Simulation summary

Compound  Space group  System  Theory  Remark  Result
single gas-phase pair of neutral N and As atoms  -  sign convention: + for a positive As end, state: lowest found  scalar-relativistic r2SCAN  -  net electric dipole at a pair distance of 0.4 Å 3.49 D; net electric dipole at a pair distance of 0.45 Å 3.35 D; net electric dipole at a pair distance of 0.5 Å 1.77 D; net electric dipole at a pair distance of 0.6 Å -4.02 D; net electric dipole at a pair distance of 0.7 Å -3.36 D; net electric dipole at a pair distance of 0.8 Å -0.29 D
rutile SnO2  P42/mnm  interstitial F  DFT-r2SCAN  the guest may have taken a host atom's site  d_min(F–Sn), q = +1 2.17 Å
Ti(0001) at zero adsorbate coverage  -  etch step CH3F(g) → CH3 (on 3 Ti) + F (on 3 Ti) (CH3F breaking its C-F bond), surface unit cell of 1.19 nm²  transition-state theory on RPBE//r2SCAN+rVV10  not checked against measurements; its electronic state is in doubt; r2SCAN+rVV10's magnetism here may be an artefact  log10 of the reaction rate per free site (s⁻¹) from the gas at 1 Torr and 25 °C -4.2; log10 of the reaction rate per free site (s⁻¹) from the gas at 1 Torr and 250 °C -1.0; log10 of the reaction rate per free site (s⁻¹) from the gas at 1 Torr and 600 °C 1.0
the gas-phase dissociative electron attachment e⁻ + SnMe2(NMe2) → SnMe2⁻ + NMe2  -  -  ωB97M-V//ωB97X-D3(BJ)  not checked against measurements  thermodynamic energy threshold E_thr at 0 K 0.83 eV
Si3N4/Si(001)  -  Si atom (bonded to 4 N at 1.66 to 1.78 Å; 3.4 Å into the amorphous Si3N4 from the interface) in a stack  r2SCAN ΔSCF on HSE06 geometries  atoms' shifts narrowly missed their lab check; one small model of the interface; the frozen core made Si's shifts 12% too large in test molecules; includes this model's interface dipole  Si 2p core-level shift with respect to the mean binding energy in the silicon interior 2.20 eV
amorphous In-Zn oxide (In:Zn = 2:1)  -  Zn atom (bonded to 4 O; 3.89 Å from the defect) at interstitial H (charge +1; as a hydroxyl; nearest metals Zn at 2.7 Å, In at 2.7 Å, In at 2.9 Å, Zn at 3.0 Å and In at 3.2 Å)  DFT-r2SCAN  such values missed their lab check; a learned potential made the glass  ⁶⁷Zn NQCC (C_Q) -21.9 MHz; electric field gradient asymmetry parameter 0.57
bare (0001) face of ruthenium  -  reaction [C6H17N2Si]* + Hf(OtBu)4 → OtBu* + [C6H17N2Si]Hf(OtBu)3* (Hf(OtBu)4 = tetrakis(tert-butoxo)hafnium) at a full inhibitor layer of bis(dimethylamino)dimethylsilane (bound by SiMe2(NMe2)2 → SiC6H17N2* + ½ H2; 1.9 per nm²), less one molecule per cell,, 1.57 nm² surface unit cell  rev-vdW-DF2//r2SCAN+rVV10  not checked against measurements; from a constrained structure, not a true saddle  saddle-point energy relative to the isolated reactants 1.93 eV; Ea from the adsorbed state 3.13 eV
gas-phase reaction WCl5 + cyclo[NHSiH2NHSiH2] → W(cyclo[NSiH2NHSiH2])Cl4 + HCl  -  second reactant: a molecular model of a silazane ring of two Si; surface modeled: silicon nitride  PBE0-D3(BJ)//ωB97X-D3(BJ)  not checked against measurements; a structure keeps a stray imaginary mode; strong spin-orbit coupling is left out  298 K activation enthalpy for the doublet channel measured from the separated-reactant asymptote -24.7 kJ mol⁻¹
ionization equilibrium [Ti(OH)3(H2O)3]⁺ ⇌ H⁺ + [Ti(OH)4(H2O)2] in aqueous media  -  -  r2SCAN-D4/SMD//B3LYP-D4 with 12 explicit outer waters  the same calculation in ωB97M-V/SMD missed its lab check; the method's mean absolute error on like measurements is 2.6 log units  acid dissociation exponent at 25 °C 6.0
otherwise H-covered Si(001) with a (2×1) reconstruction  -  reaction SiH2Cl* + H* → SiH2* + HCl(g) (elimination from an adsorbed fragment; the group's Cl leaves with the other site's H, and its Si atom bonds to that site) at the two atoms of one dimer (Si-SiH2Cl and Si-H), surface cell area 2.36 nm²  ωB97M-V//r2SCAN+rVV10 with a CCSD(T) cluster correction  not checked against measurements  E_rxn to fully separated products 2.24 eV; energy of reaction to the adsorbed products (desorption not included) 2.02 eV; energy of desorption of the gaseous product 0.22 eV
aqueous-phase equilibrium with reactants [Cu(C2H7NO)(H2O)2]⁺ + C2H7NO and products [Cu(C2H7NO)2]⁺ + 2 H2O  -  ligand, in any protonation state: ethanolamine  r2SCAN-D4/SMD//B3LYP-D4 with no outer waters  the same calculation in ωB97M-V/SMD missed its lab check; the method's mean absolute error on like measurements is 8.8 log units  log10 K_assoc at T = 25 °C 8.7
reaction ZrCp2* + H* → Zr(Cp)* + CpH* on Si-terminated ZrSi2(021) (axes c < a < b)  -  -  r2SCAN+rVV10//rev-vdW-DF2  this method puts whole depositions too far uphill  ΔEr (each adsorbed species calculated separately) -0.20 eV
low quartz (SiO2)  -  Au interstitial defect, charge +1, atom: O with 2 Si at 1.68 to 1.69 Å and 1 Au at 2.07 Å, 2.1 Å from the defect  DFT-r2SCAN  -  net Bader charge on O in the ground state -1.50 e; shift in the QTAIM atomic charge of O from its value in the defect-free crystal 0.12 e
SiC  #216  knocked-on carbon atom, struck atom bonded to 4 Si, 39.1 eV transferred, single event, 184 atoms per cell, 0 K, initial momentum along [0.32 -0.48 1], 26° off the direction to a bonded atom, Si lying 1.7 Å downrange at a lateral offset of 0.8 Å  DFT-r2SCAN  not checked against measurements  trajectory's peak potential energy above that of the defect-free crystal 29.20 eV
a regular In-O bond near the interface of amorphous Al2O3 on amorphous InGaZnO4  -  3.3 Å into the amorphous InGaZnO4 from interface 2, total charge 0, reaction: In-O + H2O → In-OH + H-O  r2SCAN+rVV10  one path at one site in one model; may include a change elsewhere in the stack; not checked against measurements  ΔEIS vs. neutral site + H2O(g) -0.68 eV; apparent activation energy relative to the separated neutral site and gas-phase H2O -0.11 eV
Ta  #229  substitutional Ni on the Ta site at the maximum of the generalized stacking fault energy (GSFE) curve for 1/2[1-11] slip on the (110) plane  DFT-r2SCAN  not checked against measurements  E_seg at the site nearest the fault plane, negative for binding -0.106 eV; Δγ per 1% of sites (dilute random solution estimate) -0.8 mJ/m²
Al5Mo  #167  -  RPBE  not checked against measurements  aa component of the squared intraband plasma frequency, (ħω_p,aa)² 13.7 eV²; ħ²ω_p² (Drude, E ∥ c) 15.8 eV²
amorphous In-Ga-Zn oxide (In:Ga:Zn = 3:1:1)  -  O atom (bonded to 2 In, 1 Ga and 1 Zn at 1.98 to 2.27 Å), defect-free, quenched sample 2  HSE06 on r2SCAN geometries  such values missed their lab check; a learned potential made the glass  ¹⁷O C_Q 1.97 MHz
a Si dangling bond (backed by two Si and one O) near the interface of HfO2 on Si(001)  -  0.4 Å into the Si from interface 1, the upper (001) face of Si against HfO2, total charge 0, reaction: Si• + HF → Si-F + H  DFT-HSE06  one path at one site in one model; the released atom ends up bonded, not free; an end point may not be fully relaxed; the path dips below its start; the reactants have a lower arrangement; not checked against measurements  energy of the initial state with respect to the neutral dangling bond plus free HF 0.14 eV
free-standing (001) slab of polar orthorhombic (Pca21) HfO2 with 6 cation layers  -  polar axis c, 1×2 cell, with 2 × (OH⁻ added on the positive face and H⁺ added on the negative face), doped with 1 La for Hf and 1 F for O per 52 Å² cell, dopants in the outermost cation layer at the polarization's negative face  PBEsol on r2SCAN+rVV10 geometries  not checked against measurements  solution energy (taking up hexagonal La2O3 and HF and giving off monoclinic HfO2 and H2O) -2.651 eV per La
polar orthorhombic Hf0.5Zr0.5O2 (space group 29) with cation-site Sc at 6.25% and compensating O vacancies on 1.56% of the O sublattice  -  (111) film, biaxial strain ε = +3%, one quasi-random cation arrangement in a Hf15Zr15Sc2O63 cell  r2SCAN+rVV10  -  effective coordination number around O 3.3; average bond length of O 2.145 Å
NiAl(110) with 1.1 Cl per nm² on its terrace  -  etch step *Ni + *Cl → NiCl(g) (the Ni is an adatom, and takes Cl from the terrace), 0.92 nm² cell  r2SCAN+rVV10  not checked against measurements; another form of the site takes a further ligand with no barrier  ΔE_rxn before desorption of the products -0.44 eV
second intermediate in the aqueous cleavage of the Si-O bond of SiF3-OSiH3 (a cluster model of SiO2) by HF with acetic acid  -  3 further explicit waters, etchant at 1 mol/L, its parts already together, associative path; at this point: adduct  B3LYP-D4/C-PCM  -  silicon–oxygen separation along the bond to the leaving group 1.886 Å
polar orthorhombic (Pca21) HfO2 with Ti on 6.25% of the cation sites  -  (111) film at 0% biaxial strain, one quasi-random Hf30Ti2O64 cell, uniform polarization reversal through the tetragonal structure  r2SCAN+rVV10  the tetragonal structure is distorted  volume per cation site at the transition state 33.19 Å^3; calculated VBM–CBM gap (at the transition state) 3.7 eV